Computed values

When Ruddlesden-Popper Sr2MnO4 (+3.38% shear strain between [100] and [001]) is calculated with DFT-LDA, the mean distance to the closest neighbouring atom is 2.047 Å, the smallest first-neighbour distance of oxygen is 1.855 Å and the largest O–ligand distance in the first coordination shell is 1.928 Å.